B3LYP-D4/C-PCM with 12 explicit outer waters predicts that [Zr(C₂H₅O₇P₂)(OH)(H₂O)₄] (solvent: water) (dodecahedral, singlet, ligand bound by 3 phosphoryl O, protonated at alcohol O and phosphoryl O; ligand, in any protonation state: 1-hydroxyethane-1,1-diphosphonate) has a mean bond length from Zr to the ligand's phosphoryl O of 2.208 Å, a mean bond length from Zr to hydroxide of 2.067 Å, a mean bond length from Zr to water of 2.299 Å, a number of hydrogen bonds donated to the outer waters of 6 and a number of hydrogen bonds accepted from the outer waters of 8.